Calculated properties

reaction Ir(CH2CHCHCH2)(Cp)* + O* → Ir(CH2CHCHCH2)* + cyclo[CH(O)CHCHCHCH]* on Ir(111) / harmonic transition-state theory on r2SCAN+rVV10//rev-vdW-DF2 (remark: the same calculation in rev-vdW-DF2 missed its lab check on barriers; the path may rise further; only an estimate, as no saddle converged) / log10 k_fwd (s⁻¹ per site, unit coverages) at 200 °C: 2.8 / log10 k_fwd (s⁻¹ per site, unit coverages) at 300 °C: 4.5 / log10 k_fwd (s⁻¹ per site, unit coverages) at 400 °C: 5.8 / base-10 logarithm of the per-site reverse rate constant in s⁻¹ at 300 °C and unit coverages: -18.7
the reaction CH3C(CH2)N* → CH3C(CH)N* + H* on Mo(111) / harmonic transition-state theory on r2SCAN+rVV10//rev-vdW-DF2 (remark: the same calculation in rev-vdW-DF2 missed its lab check on barriers) / 200 °C forward rate constant, log10(k/s⁻¹): 11.1 / 300 °C forward rate constant, log10(k/s⁻¹): 11.5 / 400 °C forward rate constant, log10(k/s⁻¹): 11.8 / base-10 logarithm of the per-site reverse rate constant in s⁻¹ at 300 °C and unit coverages: 4.2
EtCpH* → EtCp* + H* on the Ru(10-15) surface, EtCpH: 1-ethylcyclopentadiene / harmonic transition-state theory on optB88-vdW//rev-vdW-DF2 (remark: the same calculation in rev-vdW-DF2 missed its lab check on barriers) / 200 °C forward rate constant, log10(k/s⁻¹): 8.1 / 300 °C forward rate constant, log10(k/s⁻¹): 9.0 / 400 °C forward rate constant, log10(k/s⁻¹): 9.7 / base-10 logarithm of the per-site reverse rate constant in s⁻¹ at 300 °C and unit coverages: 4.7 / reactive sticking coefficient at 300 °C (log10): 0.0
ZnCl2(a) → ZnCl(a) + Cl(a) on the Rh(111) facet / harmonic transition-state theory on RPBE//rev-vdW-DF2 / 200 °C forward rate constant, log10(k/s⁻¹): 9.8 / 300 °C forward rate constant, log10(k/s⁻¹): 10.2 / 400 °C forward rate constant, log10(k/s⁻¹): 10.6 / base-10 logarithm of the per-site reverse rate constant in s⁻¹ at 300 °C and unit coverages: 5.9 / reactive sticking coefficient at 300 °C (log10): -0.1